First-principles data

At the r²SCAN+rVV10 level, RP-structured Ba4Zr3O10 ((001)-oriented film under 0% biaxial strain, space group I4/mmm) (remark: not checked against measurements) shows a mean bond length of Ba of 2.914 Å, a shortest bond of Ba of 2.627 Å, an effective coordination number of Ba of 10.3, a largest displacement of Ba from its ideal site of 0.06 Å, a mean bond length of Zr of 2.099 Å and a shortest bond of Zr of 2.089 Å. At the r²SCAN+rVV10 level, perovskite BaZrO3 with 1 Y and 1 Nb both substituting for Zr per 8 formula units (space group P4/m, lowest-energy configuration sampled, fully relaxed at zero pressure) (remark: not checked against measurements) shows a mean bond length of Ba of 2.944 Å, a shortest bond of Ba of 2.767 Å, an effective coordination number of Ba of 11.4, a largest displacement of Ba from its ideal site of 0.01 Å, a mean bond length of Zr of 2.102 Å and a shortest bond of Zr of 2.042 Å.